{"compound": "LiAuAl2Se4", "space_group": "I-42m", "method": "PET-MAD-S 1.6 (machine-learned potential)", "formation enthalpy [eV per atom]": -0.9}
{"compound": "Fe₂PtPdNi₂", "space_group": "P4/mmm, #123", "method": "SCAN", "remark": "doubtful: it includes the strain energy of another functional's geometry", "formation enthalpy [eV per atom]": -0.1}